Relaxed structures from a DFT study of Mg on Ga's site next to interstitial F in GaN (P63mc)

They can include metastable forms, forms that only their symmetry keeps from distorting, and reference structures, such as a clean host or a free molecule. Many lattices were held, and may come from another functional. Learned potentials proposed many of the starting structures, and made any amorphous part.

A supercell with the defect (1 F, 77 Ga, 1 Mg and 78 N atoms, charge -1, net moment 1 μB), relaxed in HSE06:
157
Lattice="11.1438 -2.7574 5.1846 -1.592 -8.2721 10.3692 6.3679 -5.5148 -10.3692" pbc="T T T"
N 7.969 -6.44 -8.413
Ga 6.369 -7.347 -7.786
N 12.671 -7.387 -5.851
N 6.364 -7.353 -5.827
N 9.536 -7.354 -5.824
N 4.807 -4.607 -5.76
Ga 6.371 -9.189 -5.187
Ga 4.779 -6.441 -5.163
Ga 7.956 -6.438 -5.183
Ga 11.148 -6.441 -5.202
N 6.371 -9.19 -3.234
N 9.547 -9.193 -3.233
N 12.721 -9.21 -3.24
N 15.922 -9.175 -3.243
N 4.776 -6.436 -3.215
N 7.947 -6.436 -3.23
N 11.115 -6.439 -3.237
N 3.185 -3.678 -3.228
N 6.378 -3.669 -3.215
N 14.256 -6.474 -2.702
Ga 4.774 -10.114 -2.592
Ga 7.955 -10.112 -2.591
Ga 11.133 -10.123 -2.6
Ga 14.333 -10.094 -2.604
Ga 6.361 -7.358 -2.583
Ga 9.529 -7.354 -2.594
Ga 4.779 -4.594 -2.593
Ga 7.965 -4.598 -2.597
Ga 12.623 -7.418 -2.549
Ga 15.981 -7.36 -2.536
N 11.142 -10.103 -0.65
N 7.961 -4.602 -0.65
N 6.389 -12.863 -0.627
N 4.779 -10.113 -0.646
N 7.963 -10.107 -0.637
N 14.331 -10.098 -0.65
N 6.37 -7.355 -0.632
N 12.71 -7.37 -0.591
N 3.202 -7.343 -0.624
N 9.549 -7.35 -0.639
N 4.785 -4.59 -0.639
N 11.16 -4.601 -0.649
N 3.19 -1.84 -0.64
Ga 4.731 -11.971 0.013
Ga 7.961 -11.948 0.004
Ga 11.135 -11.942 -0.028
Ga 14.343 -11.939 -0.025
Ga 6.355 -9.201 -0.003
Ga 9.55 -9.189 0
Ga 12.736 -9.209 0.019
Ga 4.778 -6.431 0.004
Ga 7.956 -6.436 0.002
Ga 11.132 -6.429 0.018
Ga 14.333 -6.431 -0.008
Ga 3.19 -3.677 -0.002
Ga 6.375 -3.676 -0.008
Ga 9.559 -3.692 -0.031
Ga 1.594 -0.914 -0.004
N 9.548 -14.7 1.941
N 11.12 -11.924 1.902
N 14.357 -11.932 1.91
N 6.376 -3.679 1.939
N 9.559 -3.72 1.901
N 4.847 -11.977 2.005
N 7.981 -11.945 1.958
N 6.369 -9.191 1.955
N 9.549 -9.184 1.952
N 12.74 -9.203 1.966
N 3.197 -9.116 2.005
N 1.594 -6.42 1.955
N 4.79 -6.415 1.96
N 7.959 -6.437 1.954
N 11.146 -6.441 1.964
N 3.191 -3.676 1.954
Ga 12.733 -12.8 2.522
Ga 6.409 -12.877 2.612
Ga 9.567 -12.864 2.586
Ga 4.771 -10.114 2.59
Ga 7.959 -10.11 2.59
Ga 11.138 -10.107 2.597
Ga 14.333 -10.12 2.616
Ga 6.367 -7.355 2.591
Ga 9.549 -7.351 2.597
Ga 12.742 -7.36 2.594
Ga 3.196 -7.313 2.612
Ga 1.594 -4.589 2.591
Ga 4.787 -4.586 2.594
Ga 7.965 -4.595 2.583
Ga 11.145 -4.601 2.602
Ga 3.188 -1.839 2.592
Ga 6.353 -1.845 2.583
N 14.475 -15.768 4.394
N 12.69 -12.67 4.394
N 9.548 -12.864 4.542
N 7.956 -10.109 4.548
N 11.12 -10.068 4.547
N 6.367 -7.355 4.548
N 12.749 -7.363 4.547
N 9.546 -7.344 4.549
N 1.592 -4.593 4.545
N 4.771 -4.604 4.547
N 7.957 -4.602 4.538
N 11.171 -4.637 4.549
N 6.384 -12.872 4.569
N 1.596 -10.078 4.609
N 4.777 -10.109 4.557
N 3.187 -7.337 4.568
Mg 12.8 -14.67 4.794
Ga 14.291 -11.982 5.199
Ga 4.796 -11.943 5.203
Ga 7.971 -11.948 5.188
Ga 11.148 -11.925 5.151
Ga 3.197 -9.177 5.203
Ga 6.367 -9.191 5.183
Ga 9.541 -9.177 5.183
Ga 12.746 -9.202 5.18
Ga 11.158 -6.451 5.181
Ga 1.59 -6.429 5.189
Ga 4.78 -6.43 5.188
Ga 7.956 -6.426 5.18
Ga 3.186 -3.675 5.179
Ga 6.366 -3.663 5.166
Ga 9.574 -3.69 5.152
F 13.953 -14.006 6.077
N 11.161 -11.953 7.124
N 7.972 -11.949 7.144
N 6.374 -9.189 7.139
N 9.552 -9.189 7.138
N 1.591 -6.433 7.14
N 4.777 -6.442 7.142
N 7.962 -6.425 7.135
N 11.148 -6.43 7.135
N 3.191 -9.191 7.154
Ga 9.572 -12.872 7.766
Ga 12.761 -12.81 7.834
Ga 1.591 -10.111 7.776
Ga 4.784 -10.105 7.786
Ga 7.964 -10.109 7.775
Ga 11.152 -10.11 7.763
Ga 3.179 -7.354 7.775
Ga 6.375 -7.352 7.775
Ga -0.004 -7.345 7.797
Ga 9.557 -7.347 7.763
N 4.785 -10.104 9.736
N 7.964 -10.111 9.728
N 11.151 -10.11 9.717
N 3.184 -7.353 9.72
N 6.374 -7.349 9.727
N 9.561 -7.346 9.709
Ga 9.566 -9.182 10.344
Ga 11.14 -11.935 10.39
Ga 3.184 -9.188 10.361
Ga 6.375 -9.188 10.379
N 11.139 -11.942 12.338
N 6.38 -9.185 12.337
N 9.58 -9.179 12.279
Ga 8.015 -10.153 12.891
